DFT (r2SCAN) gives a Ga atom (neighbours O at 1.82, 1.84, 1.89 and 1.90 Å; nearest metal Ga at 2.80 Å; 6.34 Å from the defect) at an O vacancy holding one H (charge 0; as H on metal; the missing O was bonded to 2 Ga and 2 Zn; nearest metals Zn at 1.8 Å, Ga at 1.9 Å, Zn at 2.2 Å, Ga at 2.3 Å and Ga at 3.2 Å) in amorphous Ga-Zn oxide (Ga:Zn = 5:1) (remark: not checked against measurements; a learned potential made the glass; this method's Ga and In couplings were 30 to 70% too small in two measured radicals; the isotropic part lacks core polarization; this form is never the stable one in HSE06) an isotropic hyperfine coupling a_iso of gallium-69 of 36.1 MHz, a ⁶⁹Ga principal hyperfine coupling (smallest in magnitude) of 33.8 MHz, a ⁶⁹Ga hyperfine principal value (intermediate in magnitude) of 34.1 MHz and a principal value of A(⁶⁹Ga) with the largest magnitude of 40.5 MHz. HSE06 on r²SCAN geometries predicts that a Ga atom (neighbours O at 1.81, 1.85, 1.89 and 1.90 Å; nearest metal Ga at 2.91 Å; 4.27 Å from the defect) at an O vacancy (charge +1; the missing O was bonded to 3 Ga; nearest metals Ga at 1.8 Å, Ga at 1.9 Å, Ga at 2.6 Å, Ga at 3.1 Å and Ga at 3.5 Å) in Ga₂O₃ (amorphous) (remark: not checked against measurements; a learned potential made the glass; this method's Ga and In couplings were 30 to 70% too small in two measured radicals; the isotropic part lacks core polarization; this form is never the stable one in HSE06) has an isotropic hyperfine coupling a_iso of gallium-69 of 103 MHz, a ⁶⁹Ga principal hyperfine coupling (smallest in magnitude) of 98.0 MHz, a ⁶⁹Ga hyperfine principal value (intermediate in magnitude) of 99.0 MHz and a principal value of A(⁶⁹Ga) with the largest magnitude of 112 MHz. DFT (r2SCAN) gives a Ga atom (neighbours O at 1.83, 1.84, 1.86 and 1.90 Å; nearest metal Zn at 3.02 Å; 4.4 Å from the defect) at an O vacancy (charge +1; the missing O was bonded to 2 Ga and 2 Zn; nearest metals Zn at 1.8 Å, Ga at 2.1 Å, Ga at 2.4 Å, Zn at 2.6 Å and Ga at 3.1 Å) in low-density non-crystalline InGaZnO₄ (mass density 5.53 g/cm³) (remark: not checked against measurements; a learned potential made the glass; this method's Ga and In couplings were 30 to 70% too small in two measured radicals; the isotropic part lacks core polarization; this form is never the stable one in HSE06) an isotropic hyperfine coupling a_iso of gallium-69 of 34.8 MHz, a ⁶⁹Ga principal hyperfine coupling (smallest in magnitude) of 31.7 MHz, a ⁶⁹Ga hyperfine principal value (intermediate in magnitude) of 31.9 MHz and a principal value of A(⁶⁹Ga) with the largest magnitude of 40.7 MHz. DFT (r2SCAN) gives a Ga atom (neighbours O at 1.86, 1.86, 1.95 and 1.98 Å; nearest metal Ga at 2.81 Å; 1.9 Å from the defect) at an O vacancy (charge +1; the missing O was bonded to 3 Ga; nearest metals Ga at 1.8 Å, Ga at 1.9 Å, Ga at 2.7 Å, Ga at 3.4 Å and Zn at 3.4 Å) in gallium zinc oxide (amorphous, 2 Ga per 1 Zn) (remark: not checked against measurements; a learned potential made the glass; this method's Ga and In couplings were 30 to 70% too small in two measured radicals; the isotropic part lacks core polarization; this form is never the stable one in HSE06) an isotropic hyperfine coupling a_iso of gallium-69 of 1118 MHz, a ⁶⁹Ga principal hyperfine coupling (smallest in magnitude) of 1081 MHz, a ⁶⁹Ga hyperfine principal value (intermediate in magnitude) of 1084 MHz and a principal value of A(⁶⁹Ga) with the largest magnitude of 1189 MHz. LAK on r²SCAN geometries predicts that a Ga atom (neighbours O at 1.82, 1.88 and 1.89 Å; nearest metal Zn at 3.05 Å; 1.66 Å from the defect) with the most spin in its sphere at an O vacancy (charge +1; the missing O was bonded to 2 Ga and 1 Zn; nearest metals Ga at 1.7 Å, Zn at 2.9 Å, Ga at 3.0 Å, Ga at 3.1 Å and Ga at 3.3 Å) in amorphous In-Ga-Zn oxide (In:Ga:Zn = 1:3:2) (remark: not checked against measurements; a learned potential made the glass; the isotropic part lacks core polarization; this form is never the stable one in HSE06) has an isotropic hyperfine coupling a_iso of gallium-69 of 3050 MHz, a ⁶⁹Ga principal hyperfine coupling (smallest in magnitude) of 2968 MHz, a ⁶⁹Ga hyperfine principal value (intermediate in magnitude) of 2970 MHz and a principal value of A(⁶⁹Ga) with the largest magnitude of 3213 MHz. HSE06 on r²SCAN geometries gives a Ga atom (neighbours O at 1.85, 1.89 and 1.90 Å; H at 1.66 Å; nearest metal Ga at 2.75 Å; 1.66 Å from the defect) at an O vacancy holding one H (charge 0; as H on metal; the missing O was bonded to 3 Ga; nearest metals Ga at 1.8 Å, Ga at 1.9 Å, Ga at 2.2 Å, Ga at 3.3 Å and In at 3.9 Å) in indium gallium oxide (amorphous, 1 In per 5 Ga) (remark: not checked against measurements; a learned potential made the glass; the structure isn't a minimum in HSE06; this method's Ga and In couplings were 30 to 70% too small in two measured radicals; the isotropic part lacks core polarization; this form is never the stable one in HSE06) an isotropic hyperfine coupling a_iso of gallium-69 of 206 MHz, a ⁶⁹Ga principal hyperfine coupling (smallest in magnitude) of 190 MHz, a ⁶⁹Ga hyperfine principal value (intermediate in magnitude) of 192 MHz and a principal value of A(⁶⁹Ga) with the largest magnitude of 236 MHz. HSE06 on r²SCAN geometries predicts that a Ga atom (neighbours O at 1.84, 1.86 and 1.86 Å; nearest metal Ga at 2.61 Å; 3.25 Å from the defect) with the most spin in its sphere at an O vacancy holding one H (charge 0; as H on metal; the missing O was bonded to 1 Ga and 3 Zn; nearest metals Zn at 1.5 Å, Ga at 2.1 Å, Zn at 2.6 Å, Zn at 3.1 Å and Ga at 3.2 Å) in amorphous In-Ga-Zn oxide (In:Ga:Zn = 1:3:6) (remark: not checked against measurements; a learned potential made the glass; this method's Ga and In couplings were 30 to 70% too small in two measured radicals; the isotropic part lacks core polarization; this form is never the stable one in HSE06) has an isotropic hyperfine coupling a_iso of gallium-69 of 1046 MHz, a ⁶⁹Ga principal hyperfine coupling (smallest in magnitude) of 975 MHz, a ⁶⁹Ga hyperfine principal value (intermediate in magnitude) of 981 MHz and a principal value of A(⁶⁹Ga) with the largest magnitude of 1182 MHz.